{"formula": "bare Mo(110)", "case": "Cl atom (bonded to Si; one of 2 alike) of intact adsorbed Si2Cl6, coverage 0.89 per nm²", "xc": "r²SCAN ΔSCF on r²SCAN+rVV10 geometries", "remark": "its lab check passed, but had no case like this; at best metastable, as a reacted form is lower; a charge-transfer final state, so the main line may lie higher", "core-level Cl 2p3/2 binding energy (from the Fermi level, calibrated to one measured line) [eV]": 200.61}
{"formula": "NH2/NH-terminated amorphous Si3N4 (4.3 NH2/nm², 4.3 NH/nm²)", "case": "reaction MoF6 → MoF5* + F* at a full inhibitor layer of acetic acid (bound by AcOH + NH2* → C2H3O2* + NH3; 4.3 per nm²), supercell area 1.16 nm², p_gas = 10 Pa", "xc": "transition-state theory on HSE06-D3(BJ)//r²SCAN+rVV10", "remark": "not checked against measurements; from a constrained structure, not a true saddle; its edge-sharing tetrahedra may be unusually reactive; one patch of a glass that a learned potential made; the slab has a lower form; with estimated vibrations", "log10 of the reverse rate constant in s⁻¹ (400 °C)": 5.7}